Crystal & Symmetry & System & Theory & Remark & A$_{iso}$(¹³C) [MHz] & ¹³C anisotropic hyperfine parameter b (A∥ = a + 2b) [MHz] \\
\hline
4H-SiC & P63mc & Mg on Si's site next to vanadium (V, which isn't a vacancy) on Si's site, 4H polytype, charge 0, spin 1/2, on the hexagonal site of Si and the quasi-cubic site of Si, about C1 symmetry, nucleus: C with 4 Si at 1.88 to 1.90 Å, 2.89 Å from the atom with the most spin & r2SCAN on HSE06 geometries & in a test radical the isotropic part was over 25% off the all-electron value & 17.7 & 9.51 \\